DFT results

| Compound | System | Method | Remark | Ti 2p3/2 CLS relative to the substrate component [eV] |
|---|---|---|---|---|
| clean TiN(100) | surface Ti atom (bonded to 5 N, and to Si of the adsorbate; level with the adsorbate-free surface's top heavy atom) beside reacted SiH2Cl2 (split into ClH2Si (on Ti) and Cl (on Ti)), coverage 0.86 per nm² | PBEsol ΔSCF on r2SCAN+rVV10 geometries | its lab check passed, but had no case like this; other products may be lower | -0.02 |